Simulation summary

CuAsO4 (#15), element: Li by DFT (r2SCAN) → average voltage V_ave on Li uptake 4.43 V, theoretical specific capacity for lithium insertion 128 mAh/g
VCrCoO7 (#2), element: Li by r2SCAN+U → average voltage V_ave on Li uptake 4.24 V, theoretical specific capacity for lithium insertion 95 mAh/g